Computed values

GGA-PBEsol predicts that an isolated sheet of Ge2 S1 Se1 (in-plane strain: -1.2%, biaxial) has an ionization potential (IP) of 4.20 eV.
GGA-PBEsol gives LaNi2Sn2 (space group I4/mmm) a cell volume per atom of 20.2 Å³ per atom.
PET-OMat-S (machine-learned potential) gives Co3 Fe3 Ni2 (space group No. 47) (2 GPa) a cell volume per atom of 11.0 Å³ per atom.
GFN1-xTB (tight binding) gives Al2 As1 P1 (space group No. 160) (-0.75% equibiaxial strain in (0001)) a cell volume per atom of 21.2 Å³ per atom.
MACE-MPA-0 (machine-learned potential) predicts that B27-TiB ([100], [001] shear strain component = +6.75%) has an E(ε) − E(0) of 19.84 meV per atom and a shearing stress of 8.920 GPa.
LDA predicts that Au1 In1 Mn2 (space group No. 123) (remark: doubtful: it includes the strain energy of another functional's geometry) has a ΔHf of 0.33 eV per atom.
GGA-PBE predicts that Cl1 Ni3 P1 Y2 (space group No. 160) (+1% uniaxial deformation along [0001]) has a cell volume per atom of 17.7 Å³ per atom.
PET-OMat-S (machine-learned potential) predicts that CuPt-ordered GaAlAs2 (space group No. 160) (+1.5% uniaxial deformation along [1-100]) has a lowest q = 0 optical phonon frequency ν_opt (minus sign if imaginary) of 64.42 cm^-1.
GGA-PBE predicts that N4 Nb1 O4 Ta3 (space group No. 8) (-1% equibiaxial strain in (100)) has a conduction-band effective mass of 0.90 m_0.
GGA-PBEsol gives C1 Hf1 N1 Ti1 (space group No. 166) (+2% uniaxial deformation along [11-20]) a lattice constant a of 3.136 angstrom, a unit cell dimension c of 30.30 angstrom, a crystal density of 9.630 g cm⁻³, an average distance from each atom to its closest neighbor of 2.177 angstrom, a minimum distance from C to its nearest neighbors of 2.177 angstrom and a d_max from C to its first coordination shell of 2.239 angstrom.
r2SCAN+rVV10 gives Mg1 Ti1 (space group No. 187) (remark: doubtful: it includes the strain energy of another functional's geometry) a total energy with respect to the CuPt structure type of 34.80 meV per atom.
GGA-PBE predicts that Cr1 Cs1 P2 Se7 (space group No. 5) (+1% uniaxial deformation along [100]) has a maximum local spin moment of 2.847 μ_B, an E(ε) − E(0) of 0.431 meV per atom and a uniaxial stress σ (positive in tension) of 0.438 GPa.
GGA-PBEsol gives an isolated sheet of Pt1 Se8 Sn2 Zr1 (in-plane strain: +2.25%, biaxial) a calculated electronic band gap of 0.32 eV.
LDA predicts that ScVZn2 (space group P4/mmm) (on the lattice of ScVCu2) has an electronic density of states near the Fermi level (within about 0.2 eV) of 0.910 states/eV per atom and an average vF of 1.611 10⁵ m/s.
rev-vdW-DF2 predicts that Bi2 S3 Sc2 (space group No. 166) has a ΔHf of -0.78 eV per atom.
GLLB-SC gives Al7 Ga1 N8 (space group No. 156) a conduction-band effective mass of 0.34 m_0.
GGA-PBEsol predicts that Fe2 La1 O6 Sc1 (space group No. 155) has a ΔHf of -2.38 eV per atom.
GGA-PBEsol predicts that an isolated sheet of In1 Sb1 Se1 Te2 (keeping the BiSbTe2Se lattice) (remark: doubtful) has an electron affinity (EA) of 5.15 eV.
GGA-PBE predicts that Ca1 Cu1 P1 (space group No. 194) (remark: doubtful: it includes the strain energy of another functional's geometry) has a ΔHf of -0.86 eV per atom.
GGA-PBE gives Fe4 Ni3 Pt1 (space group No. 12) (+1% equibiaxial strain in (001)) an electronic density of states near the Fermi level (within about 0.2 eV) of 0.648 states/eV per atom, a spin polarisation in the vicinity of the Fermi level of -48.17 %, a maximum local spin moment of 2.745 μ_B, an E(ε) − E(0) of 1.873 meV per atom and an average in-plane stress (tensile positive) of 2.545 GPa.
GGA-PBE gives C1 O8 Si3 (space group No. 12) (12 GPa) a cell volume per atom of 7.5 Å³ per atom.
LAK predicts that Ga1 N3 Sc2 (space group No. 164) (+1.2% equibiaxial strain in (0001)) has a conduction-band effective mass of 0.46 m_0.
LDA predicts that ZrPtSn (space group F-43m) has a calculated electronic band gap of 0.96 eV.
GGA-PBEsol predicts that orthorhombic Ag3Sn (remark: doubtful: the k-mesh, or the interpolation on it, may be too coarse) has an electronic density of states near the Fermi level (within about 0.2 eV) of 0.256 states/eV per atom.